clean copper (111) surface, HfI4 adsorbed on a full inhibitor layer of ethanol (bound by EtOH → C2H5O* + ½ H2; 4.7 per nm²), surface cell area 1.48 nm² / rev-vdW-DF2//r²SCAN+rVV10 (remark: not checked against measurements) / molecular adsorption energy, E(surface + molecule) − E(surface) − E(molecule): -0.42 eV
amorphous ternary oxide containing gallium and zinc in a mole ratio of 1 to 2, O atom (neighbours Zn at 1.89 Å (which has 3 O), Zn at 2.00 Å (4 O), Zn at 2.05 Å (5 O), Zn at 2.08 Å (5 O); 2.73 Å from the defect) at an O vacancy (charge +1; the missing O was bonded to 1 Ga and 3 Zn; nearest metals Zn at 1.6 Å, Zn at 1.9 Å, Zn at 2.2 Å, Ga at 3.2 Å and Zn at 3.2 Å) / HSE06 on r²SCAN geometries (remark: not checked against measurements; a learned potential made the glass; this form is never the stable one in HSE06) / Fermi contact coupling A_iso of ¹⁷O: -60.9 MHz / ¹⁷O hyperfine tensor eigenvalue closest to zero: -47.4 MHz / ¹⁷O HFC tensor principal value of intermediate magnitude: -47.7 MHz / largest-magnitude principal value of the ¹⁷O hyperfine tensor: -87.4 MHz